Calculated properties

PdAuIn4Sb4 (C222, #21) / MACE-MPA-0 (machine-learned potential) (remark: without LO-TO splitting) / highest zone-center phonon frequency: 124 cm⁻¹
alpha-quartz germania (P3_221, #154), +1% isotropic strain within the (0001) plane / PBEsol / energy relative to the unstrained cell: 0.276 meV/atom / mean in-plane stress, positive in tension: 0.652 GPa
LiSn2Si4 (Amm2, #38) / LDA (remark: doubtful) / density of states within about 0.2 eV of the Fermi level: 0.401 states/eV per atom
divanadium nitride (I4_1/amd, #141) / PBEsol / lattice constant a: 3.966 Å / lattice constant c: 7.950 Å / density: 6.156 g/cm³ / mean distance to the nearest neighbour: 1.928 Å / shortest distance from N to its first shell of neighbours: 1.928 Å / longest distance from N to its first shell of neighbours: 1.984 Å [experimental value: V2N (P-31m): density 5.99 g/cm³]
Ga4PSb3 (Pmm2) / PET-MAD-S 1.6 (machine-learned potential) / volume: 26.5 Å³ per atom
TaSiC2 (Pm, #6), -2% isotropic strain within the (001) plane / MACE-MPA-0 (machine-learned potential) / volume: 12.0 Å³ per atom
hafnia (Pca2_1, #29), -3.6% biaxial strain parallel to (001), zero out-of-plane strain / PBEsol / theoretical smallest direct gap: 4.526 eV [experimental value: unstrained HfO2 (phase not stated): smallest direct gap 5.9 eV]
zinc-blende InAs (F-43m), -1% uniaxial strain along [111] / GFN1-xTB (tight binding) / energy relative to the unstrained cell: 0.417 meV/atom / uniaxial stress, positive in tension: -0.481 GPa